Calculated properties

Sr₂AuIn₂ (Amm2, #38) by r2SCAN => mean atomic volume 29.8 Å³ per atom
Sr₄BiO₇ (P2₁, #4) by r²SCAN shifted to the HSE06 gap => refractive index at 589 nm in a direction 39° from the a axis 1.97, nb(589 nm) 2.09, RI at 589 nm (29° from the c axis) 2.16